Computed values

Within DFT-r2SCAN, B₃Re [P6̄m2, no. 187] is found to have a volume per atom of 8 Å³/atom.
Ba23HgMo8O48 [P-1] was studied in r2SCANh, where its volume per atom equals 16 Å³/atom.
Na2Co5O10 [P-1] was studied in r2SCAN+U+rVV10, where its calculated Eg (direct) equals 1.49 eV.
Within DFT-r2SCAN, the (0001) surface of LiPtSb2 [P-3m1] is found to have a specific surface energy of 0.5 J m⁻².
Within r2SCAN+rVV10, Cs2S8O25 [P1] is found to have a volume per atom of 17 Å³/atom.
an In₂₆LiP₂₆W(001) slab [Cm, no. 8] was studied in DFT-r2SCAN, where its specific surface energy equals 0.8 J m⁻².
SbSn₂Te [R3̄m, no. 166] was studied in r2SCAN+rVV10, where its K0 equals 53 GPa.
Within r2SCAN+rVV10, an AgKLiS₄Sb(101̄1) slab [P3₁, no. 144] is found to have a specific surface energy of 0.4 J m⁻².
an AlN₃Y₂(102) slab [Pnma, no. 62] was studied in DFT-r2SCAN, where its specific surface energy equals 1.7 J m⁻².
N₄O₄Ti₆Tl [P1̄, no. 2] was studied in DFT-r2SCAN, where its calculated density equals 5.69 g/cm^3, its energy relative to the most stable decomposition products equals 67 meV per atom, its energy of cohesion equals 6.35 eV atom⁻¹ and its DOS(EF) equals 0.41 per eV per atom.
Within DFT-r2SCAN, CdSiAs2 [Pna21] is found to have a modulus of rigidity (G) of 34 GPa and a Young's modulus of elasticity of 88 GPa.
an AlReZn₅(101) slab [Immm, no. 71] was studied in DFT-r2SCAN, where its specific surface energy equals 1.4 J m⁻².